Relaxed structures from a DFT study of CH2C(O)CHC(CH2)O adsorbed on Ir(100)

They can include metastable forms and reference structures, such as a clean host or a free molecule. Learned potentials proposed many of the starting structures, and made any amorphous part.

A slab (C5H5Ir80O2), relaxed in rev-vdW-DF2 with the first 48 atoms held:
92
Lattice="10.9144 0 0 0 10.9144 0 0 0 22.5" pbc="T T F"
Ir 0 0 6
Ir 2.729 0 6
Ir 5.457 0 6
Ir 8.186 0 6
Ir 0 2.729 6
Ir 2.729 2.729 6
Ir 5.457 2.729 6
Ir 8.186 2.729 6
Ir 0 5.457 6
Ir 2.729 5.457 6
Ir 5.457 5.457 6
Ir 8.186 5.457 6
Ir 0 8.186 6
Ir 2.729 8.186 6
Ir 5.457 8.186 6
Ir 8.186 8.186 6
Ir 1.364 1.364 7.929
Ir 4.093 1.364 7.929
Ir 6.822 1.364 7.929
Ir 9.55 1.364 7.929
Ir 1.364 4.093 7.929
Ir 4.093 4.093 7.929
Ir 6.822 4.093 7.929
Ir 9.55 4.093 7.929
Ir 1.364 6.822 7.929
Ir 4.093 6.822 7.929
Ir 6.822 6.822 7.929
Ir 9.55 6.822 7.929
Ir 1.364 9.55 7.929
Ir 4.093 9.55 7.929
Ir 6.822 9.55 7.929
Ir 9.55 9.55 7.929
Ir 0 0 9.859
Ir 2.729 0 9.859
Ir 5.457 0 9.859
Ir 8.186 0 9.859
Ir 0 2.729 9.859
Ir 2.729 2.729 9.859
Ir 5.457 2.729 9.859
Ir 8.186 2.729 9.859
Ir 0 5.457 9.859
Ir 2.729 5.457 9.859
Ir 5.457 5.457 9.859
Ir 8.186 5.457 9.859
Ir 0 8.186 9.859
Ir 2.729 8.186 9.859
Ir 5.457 8.186 9.859
Ir 8.186 8.186 9.859
Ir 1.356 1.349 11.815
Ir 4.089 1.37 11.803
Ir 6.824 1.359 11.822
Ir 9.546 1.356 11.818
Ir 1.356 4.11 11.816
Ir 4.089 4.088 11.803
Ir 6.824 4.099 11.822
Ir 9.546 4.103 11.819
Ir 1.355 6.835 11.833
Ir 4.094 6.814 11.794
Ir 6.832 6.823 11.834
Ir 9.554 6.821 11.837
Ir 1.355 9.537 11.832
Ir 6.832 9.55 11.834
Ir 4.094 9.558 11.794
Ir 9.554 9.551 11.837
Ir 2.75 0.006 13.633
Ir 5.432 0.005 13.633
Ir 0.001 2.729 13.632
Ir 2.735 2.729 13.636
Ir 5.448 2.729 13.634
Ir 8.182 2.729 13.631
Ir 2.749 5.452 13.634
Ir 5.431 5.453 13.634
Ir 2.766 8.186 13.629
Ir 5.424 8.186 13.626
Ir 8.148 0.04 13.719
Ir 0.043 0.099 13.7
Ir 0.041 5.361 13.701
Ir 8.148 5.419 13.719
Ir 0.099 8.187 13.717
Ir 8.116 8.188 13.691
O 10.519 6.783 15.324
O 10.524 9.594 15.323
C 9.216 6.887 15.621
C 9.22 9.496 15.621
C 8.471 5.66 15.829
C 8.582 8.192 15.779
C 8.479 10.725 15.829
H 9.089 0.647 16.184
H 9.078 4.824 16.191
H 7.513 5.773 16.348
H 7.652 8.194 16.354
H 7.523 10.616 16.351

A slab (C5H5Ir80O2), relaxed in rev-vdW-DF2 with the first 48 atoms held:
92
Lattice="10.9144 0 0 0 10.9144 0 0 0 22.5" pbc="T T F"
Ir 0 0 6
Ir 2.729 0 6
Ir 5.457 0 6
Ir 8.186 0 6
Ir 0 2.729 6
Ir 2.729 2.729 6
Ir 5.457 2.729 6
Ir 8.186 2.729 6
Ir 0 5.457 6
Ir 2.729 5.457 6
Ir 5.457 5.457 6
Ir 8.186 5.457 6
Ir 0 8.186 6
Ir 2.729 8.186 6
Ir 5.457 8.186 6
Ir 8.186 8.186 6
Ir 1.364 1.364 7.929
Ir 4.093 1.364 7.929
Ir 6.822 1.364 7.929
Ir 9.55 1.364 7.929
Ir 1.364 4.093 7.929
Ir 4.093 4.093 7.929
Ir 6.822 4.093 7.929
Ir 9.55 4.093 7.929
Ir 1.364 6.822 7.929
Ir 4.093 6.822 7.929
Ir 6.822 6.822 7.929
Ir 9.55 6.822 7.929
Ir 1.364 9.55 7.929
Ir 4.093 9.55 7.929
Ir 6.822 9.55 7.929
Ir 9.55 9.55 7.929
Ir 0 0 9.859
Ir 2.729 0 9.859
Ir 5.457 0 9.859
Ir 8.186 0 9.859
Ir 0 2.729 9.859
Ir 2.729 2.729 9.859
Ir 5.457 2.729 9.859
Ir 8.186 2.729 9.859
Ir 0 5.457 9.859
Ir 2.729 5.457 9.859
Ir 5.457 5.457 9.859
Ir 8.186 5.457 9.859
Ir 0 8.186 9.859
Ir 2.729 8.186 9.859
Ir 5.457 8.186 9.859
Ir 8.186 8.186 9.859
Ir 1.375 1.362 11.828
Ir 4.094 1.362 11.824
Ir 6.812 1.381 11.827
Ir 9.55 1.36 11.792
Ir 1.377 4.092 11.832
Ir 4.103 4.09 11.844
Ir 6.819 4.09 11.827
Ir 9.549 4.098 11.797
Ir 1.367 6.817 11.818
Ir 4.093 6.812 11.82
Ir 6.809 6.803 11.823
Ir 9.546 6.824 11.801
Ir 9.551 9.541 11.798
Ir 1.377 9.565 11.832
Ir 4.081 9.567 11.832
Ir 6.819 9.556 11.8
Ir 8.212 2.727 13.629
Ir 10.883 2.728 13.623
Ir 8.205 5.459 13.634
Ir 10.887 5.461 13.63
Ir 2.725 8.184 13.634
Ir 5.461 8.184 13.628
Ir 8.194 8.185 13.634
Ir 10.905 8.184 13.633
Ir 8.219 10.905 13.623
Ir 10.881 10.912 13.63
Ir 2.667 2.739 13.685
Ir 5.513 2.655 13.746
Ir 2.687 5.507 13.719
Ir 5.499 5.531 13.7
Ir 5.539 10.82 13.692
Ir 2.669 10.876 13.739
O 5.008 4.146 15.334
C 5.112 1.386 15.439
H 5.36 0.259 15.582
C 3.644 1.524 15.644
C 3.697 4.106 15.631
O 2.927 0.433 15.77
C 3.007 2.825 15.796
C 3.006 5.359 15.838
H 5.747 1.866 16.199
H 3.644 6.187 16.165
H 2.054 2.84 16.33
H 2.05 5.294 16.365
